First-principles data

a-InGaZnO4 model prepared by cooling at 3 K/ps, O atom (of a hydroxyl; neighbours Zn at 2.07 Å (which has 4 O), In at 2.22 Å (6 O), In at 2.29 Å (6 O); H at 0.975 Å; 0.97 Å from the defect) at interstitial H (charge -1; as a hydroxyl; nearest metals Zn at 2.3 Å, Zn at 2.5 Å, In at 2.6 Å, In at 2.6 Å and Ga at 3.0 Å) / HSE06 on r²SCAN geometries (remark: such values missed their lab check; a learned potential made the glass; it may ionize in a larger cell; metals trap two of the electrons, and in HSE06 such forms are almost never as stable as charge +1) / quadrupole coupling C_Q of ¹⁷O: -5.48 MHz / field-gradient asymmetry η: 0.36